Simulation summary

We ran LAK on the (100) surface of tetragonal Rb₂AgAuH₆ in No. 139 (thickness t = 5.8 Å) (remark: doubtful: it includes the strain energy of another functional's geometry) and found that its surface energy is 0.2 J/m2.

When the (110) surface of MgZrNi2 in Fm-3m (6.6 Å film) is calculated with r2SCAN meta-GGA, the surface energy is 1.6 J/m2.